Task: estimate the TM result for Mn4Si7 in P-4c2 (-0.8% uniaxial strain along [001]).
Answer: hole mass (harmonic mean over directions) 1.930 m_e, energy relative to the unstrained cell 0.896 meV/atom and uniaxial stress, positive in tension -3.123 GPa

Q: What does PBEsol+D3(BJ) give for Ga4Se3S in Cm (under +2.25% shear between [010] and [100])?
A: The hole mass (harmonic mean over directions) is 0.292 m_e.

Task: estimate the PBEsol result for Li3PSSe3 in Cm.
Answer: hole mass (harmonic mean over directions) 0.968 m_e, shear modulus (Hill average) 9.19 GPa, Young's modulus (Hill average) 25.00 GPa, Poisson's ratio (Hill average) 0.361 and longitudinal speed of sound in a polycrystal 3.695 km/s

Q: What does vdW-DF3-opt1 give for C14H9I in Pnma (at 6 GPa) (remark: doubtful)?
A: The hole mass (harmonic mean over directions) is 1.442 m_e.